{"compound": "(224̄3)-oriented CsBeBr₃ surface", "space_group": "R3m", "method": "r²SCAN+rVV10", "surface energy [J/m2]": 0.21}
{"compound": "(152)-oriented CdZn₄Se₄S surface", "space_group": "Imm2", "method": "r²SCAN+rVV10", "surface energy [J/m2]": 0.56}
{"compound": "Cu2ZnSiS4", "space_group": "Pc", "system": "(011) surface", "method": "r2SCAN meta-GGA", "surface energy [J/m2]": 0.40}
{"compound": "Ag₂SO₃ (silver sulfite)", "space_group": "P2₁/c", "system": "(001) slab", "method": "r²SCAN+rVV10", "surface energy [J/m2]": 0.56}
{"compound": "(100)-oriented Fe₁₄CoAl surface", "space_group": "Cmmm", "method": "r2SCAN meta-GGA", "surface energy [J/m2]": 2.42}
{"compound": "Mg6GeO8", "space_group": "Fm-3m", "system": "(211) surface", "method": "r2SCAN meta-GGA", "surface energy [J/m2]": 2.23}
{"compound": "(011̄)-oriented NbSe₅ surface", "space_group": "C2/m", "method": "r²SCAN+rVV10", "surface energy [J/m2]": 0.19}
{"compound": "Y3ThAs4", "space_group": "Cmmm", "system": "(010) surface", "method": "r2SCAN meta-GGA", "surface energy [J/m2]": 0.79}
{"compound": "(013)-oriented Ca₂NiPd₂ surface", "space_group": "Immm", "system": "non-spin-polarized", "method": "r2SCAN meta-GGA", "surface energy [J/m2]": 1.05}
{"compound": "La3Mg7Tl4", "space_group": "Immm", "system": "(011) surface", "method": "r2SCAN meta-GGA", "surface energy [J/m2]": 0.75}
{"compound": "(011)-oriented ordered CsTe₀.₅Se₁.₅ surface", "space_group": "P2₁/c", "method": "r²SCAN+rVV10", "surface energy [J/m2]": 0.19}
{"compound": "PaRhAl5", "space_group": "P4/mmm", "system": "(312) surface", "method": "r2SCAN meta-GGA", "surface energy [J/m2]": 1.80}